Calculated properties

## Be1 Bi1 F7 Hg2 (space group P-1)
HSE results
E_f: -2.27 eV atom⁻¹

## LiBO2 (space group I-42d)
GGA-PBEsol results
E_f: -2.47 eV atom⁻¹
lab value: LiBO2 (P21/c): formation enthalpy = -246.7 kcal/mol (298 K)

## La1 Pd1 Si3 (space group I4mm)
r2SCAN+rVV10 results
E_f: -0.74 eV atom⁻¹

## Pb3 S1 Se3 Tl1 (space group Pm-3m)
r²SCAN results
E_f: -0.57 eV atom⁻¹

## Cs1 F6 K1 Mg2 (space group Fm-3m)
r²SCAN results
E_f: -3.50 eV atom⁻¹

## Ca3 O4 Pt1 (space group C2/m)
r2SCAN+rVV10 results
E_f: -2.53 eV atom⁻¹

## NbO2(OCN) (space group P21)
rev-vdW-DF2 results
E_f: -1.66 eV atom⁻¹

## Li4 O3 Zn1 (space group I-4m2)
r2SCAN+rVV10 results
E_f: -1.89 eV atom⁻¹

## Ag3 Br3 Cl1 S1 (space group C2)
r2SCAN+rVV10 results
E_f: -0.38 eV atom⁻¹

## Ac1 K1 S2 Te4 Th1 (space group I4mm)
r2SCAN+rVV10 results
E_f: -1.41 eV atom⁻¹

## B2 F7 K1 (space group Cm)
r2SCAN+rVV10 results
E_f: -3.15 eV atom⁻¹

## As2 Be3 (space group P4₂/nmc)
r²SCAN results
E_f: -0.17 eV atom⁻¹

## Ag2PbBr4 (space group C2/m)
r²SCAN results
E_f: -0.69 eV atom⁻¹

## Cl1 Ge1 Sb1 Te2 (space group R3m)
r2SCAN+rVV10 results
E_f: -0.32 eV atom⁻¹

## As2 Ru1 Zr6 (space group P-62m)
r²SCAN results
E_f: -0.82 eV atom⁻¹

## Al6 Ba1 Ge2 (space group P4/mmm)
r²SCAN results
E_f: -0.17 eV atom⁻¹

## Au2SO4 (space group C222)
GGA-PBE results
E_f: -0.60 eV atom⁻¹

## Ba2 Cd1 Se3 (space group Pnma)
r²SCAN results
E_f: -1.86 eV atom⁻¹

## Zr5F16 (space group P4/nnc)
r²SCAN results
E_f: -3.78 eV atom⁻¹

## C15 LaRh₂
r²SCAN results
E_f: -0.73 eV atom⁻¹

## Cd2 O3 Sr1 (space group R3m)
r²SCAN results
E_f: -1.74 eV atom⁻¹

## Al1 Cd1 Ga1 Te4 (space group I-4)
r²SCAN results
E_f: -0.51 eV atom⁻¹

## Ca1 Ge3 Mg4 (space group P4/mmm)
r²SCAN results
E_f: -0.42 eV atom⁻¹

## B1 N1 Ru1 Th1 (space group P4/nmm)
r²SCAN results
E_f: -1.08 eV atom⁻¹